First-principles data

Calculations on a SrS (100) [Fm-3m]/Mg₂NF (001) [I4₁/amd] junction with r²SCAN+rVV10 yield a work of separation of 0.985 J/m², a shortest distance across of 2.69 Å and an interface dipole of -0.214 eV.
With HSE06 + SOC, we obtain for the InAs/In₀.₉₃₇₅Ga₀.₀₆₂₅As₀.₁₂₅P₀.₈₇₅ heterojunction, pseudomorphic on InP(001) an electron barrier from the first layer into the second of 0.416 eV, a hole barrier from the first layer into the second of 0.511 eV, a theoretical first layer's gap of 0.319 eV and a theoretical second layer's gap of 1.25 eV.